{"formula": "hexagonal AsSCl", "sg": "P63mc", "xc": "GAM", "electron band mass [m₀]": 0.48}
{"formula": "triclinic Mg4Sn3GeSb8", "sg": "P1", "xc": "SOGGA", "electron band mass [m₀]": 0.06}
{"formula": "cubic BaSrMgMoO6", "sg": "F-43m", "xc": "AM05", "electron band mass [m₀]": 1.04}
{"formula": "monoclinic KAgTl2O2 (potassium silver thallium oxide)", "sg": "Cm", "xc": "DFT (PBEsol)", "electron band mass [m₀]": 0.37}
{"formula": "orthorhombic FeSeS", "sg": "Pmn21", "xc": "DFT (r2SCAN)", "remark": "doubtful", "electron band mass [m₀]": 1.70}
{"formula": "orthorhombic Ga2SSe2", "sg": "Imm2", "xc": "DFT (r2SCAN)", "electron band mass [m₀]": 0.20}
{"formula": "hexagonal Zn3SeTe2", "sg": "P63mc", "xc": "hybrid DFT (HSE06)", "electron band mass [m₀]": 0.14}
{"formula": "monoclinic TiGeP2O", "sg": "Cc", "xc": "WC", "remark": "doubtful: this method may have relaxed the cell to another structure than the given one", "electron band mass [m₀]": 0.55}